Calculated properties

compound; case; functional; remark; H–H bond length in the adsorbate [Å]
H2 adsorbed on Si-terminated tetragonal WSi2(112) precovered with 9.6 N per nm²; 1.24 nm² cell; rev-vdW-DF2; "the surface itself rearranges; the layer rearranges into a lower form than its reference; may include a further rebuilding of the surface"; 0.75